Simulation summary

According to HSE06 on r²SCAN geometries, an O atom (bonded to 2 In and 1 Ga at 1.89 to 2.22 Å) in a-InGaZnO4 (cooling rate 270 K/ps) (defect-free, melt-quenched sample 6) (remark: such values missed their lab check; a learned potential made the glass; the sign means little, as η is near 1) has a ¹⁷O quadrupolar coupling constant C_Q of 4.64 MHz.